{"compound": "amorphous InGaZnO4 generated with a cooling rate of 270 K/ps", "system": "24 In atoms, sample 8, generated by quenching, no defect introduced", "method": "r2SCAN with semicore states", "remark": "such values missed their lab check, which had only other elements; a learned potential made the glass", "all-site mean magnitude of C_Q (e²qQ/h) for ¹¹⁵In [MHz]": 219, "mean abs(C_Q) of ¹¹⁵In (15 sites, In–O CN = 5) [MHz]": 231, "mean abs(C_Q) of ¹¹⁵In (9 sites, In–O CN = 6) [MHz]": 197}
{"compound": "amorphous oxide with a metal composition of In:Ga:Zn = 10:1:1", "system": "60 In atoms, sample 2, generated by quenching, no defect introduced", "method": "LAK on r2SCAN geometries", "remark": "such values missed their lab check, which had only other elements; a learned potential made the glass", "all-site mean magnitude of C_Q (e²qQ/h) for ¹¹⁵In [MHz]": 195, "mean abs(C_Q) of ¹¹⁵In (29 sites, In–O CN = 5) [MHz]": 209, "mean abs(C_Q) of ¹¹⁵In (28 sites, In–O CN = 6) [MHz]": 181}
{"compound": "amorphous oxide with a metal composition of In:Ga:Zn = 1:1:2", "system": "18 In atoms, sample 1, generated by quenching, no defect introduced", "method": "LAK on r2SCAN geometries", "remark": "such values missed their lab check, which had only other elements; a learned potential made the glass", "all-site mean magnitude of C_Q (e²qQ/h) for ¹¹⁵In [MHz]": 199, "mean abs(C_Q) of ¹¹⁵In (5 sites, In–O CN = 5) [MHz]": 203, "mean abs(C_Q) of ¹¹⁵In (11 sites, In–O CN = 6) [MHz]": 179}
{"compound": "amorphous oxide with a metal composition of In:Ga:Zn = 2:2:1", "system": "28 In atoms, sample 3, generated by quenching, no defect introduced", "method": "HSE06 on r2SCAN geometries", "remark": "such values missed their lab check, which had only other elements; a learned potential made the glass", "all-site mean magnitude of C_Q (e²qQ/h) for ¹¹⁵In [MHz]": 211, "mean abs(C_Q) of ¹¹⁵In (6 sites, In–O CN = 5) [MHz]": 240, "mean abs(C_Q) of ¹¹⁵In (21 sites, In–O CN = 6) [MHz]": 196}
{"compound": "amorphous oxide with a metal composition of In:Ga:Zn = 4:1:1", "system": "48 In atoms, sample 2, generated by quenching, no defect introduced", "method": "r2SCAN with semicore states", "remark": "such values missed their lab check, which had only other elements; a learned potential made the glass", "all-site mean magnitude of C_Q (e²qQ/h) for ¹¹⁵In [MHz]": 211, "mean abs(C_Q) of ¹¹⁵In (24 sites, In–O CN = 5) [MHz]": 216, "mean abs(C_Q) of ¹¹⁵In (23 sites, In–O CN = 6) [MHz]": 210}
{"compound": "amorphous oxide with a metal composition of In:Ga:Zn = 4:2:3", "system": "32 In atoms, sample 6, generated by quenching, no defect introduced", "method": "DFT-r2SCAN", "remark": "such values missed their lab check, which had only other elements; a learned potential made the glass", "all-site mean magnitude of C_Q (e²qQ/h) for ¹¹⁵In [MHz]": 182, "mean abs(C_Q) of ¹¹⁵In (3 sites, In–O CN = 4) [MHz]": 149, "mean abs(C_Q) of ¹¹⁵In (19 sites, In–O CN = 5) [MHz]": 196, "mean abs(C_Q) of ¹¹⁵In (10 sites, In–O CN = 6) [MHz]": 164}
{"compound": "amorphous In-Ga-Zn oxide (In:Ga:Zn = 1:1:4)", "system": "12 In atoms, defect-free, quenched sample 3", "method": "LAK on r2SCAN geometries", "remark": "such values missed their lab check, which had only other elements; a learned potential made the glass", "all-site mean magnitude of C_Q (e²qQ/h) for ¹¹⁵In [MHz]": 213, "mean abs(C_Q) of ¹¹⁵In (8 sites, In–O CN = 5) [MHz]": 196, "mean abs(C_Q) of ¹¹⁵In (4 sites, In–O CN = 6) [MHz]": 245}